Computed values

## thermal ALD of Ir on Ir(111) from Ir(hfac)(CO)2, then O3, then H2, doses: 10 Pa for 2 s then 100 Pa for 10 s then 100 Pa for 10 s, with 5 s purges, hfac: hexafluoroacetylacetonate
a mean-field microkinetic model on r2SCAN+rVV10//rev-vdW-DF2 (worse than guessing on published processes) results
remark: this model missed its lab check; the model has no sink for the precursor's carbon, so any that stays limits growth; no sign that the precursor is stable
highest temperature of the ALD window (scanned from 50 to 400 °C): 400 °C